First-principles data

## monoclinic Sn8Cu3Au5 (space group P2/m)
vdW-DF2 results
formation energy from the elements: 0.03 eV atom⁻¹

## BaCO3 (space group R3m)
MACE-MPA-0 (machine-learned potential) results
formation energy from the elements: -2.44 eV atom⁻¹
experiment: BaCO3 (witherite, Pnma): formation enthalpy -291.3 kcal/mol (single crystal, 298 K)

## trigonal Pb3SSe2 (space group P-3m1)
PET-MAD-S 1.6 (machine-learned potential) results
formation energy from the elements: -0.69 eV atom⁻¹

## orthorhombic Ga2Cr3Ta3 (space group Pmm2)
r2SCAN meta-GGA results
remark: doubtful: it includes the strain energy of another functional's geometry
formation energy from the elements: 0.09 eV atom⁻¹

## tetragonal InCu2Co (space group P4mm)
DFT (PBEsol) results
formation energy from the elements: 0.15 eV atom⁻¹

## RuNiCu (space group Fmm2)
DFT-LDA results
remark: doubtful: it includes the strain energy of another functional's geometry
formation energy from the elements: 0.36 eV atom⁻¹

## CdMg7S6Te2 (space group P3m1)
DFT (PBEsol) results
formation energy from the elements: -1.13 eV atom⁻¹

## cubic Ag3NaI4 (space group P-43m)
DFT (PBEsol) results
formation energy from the elements: -0.59 eV atom⁻¹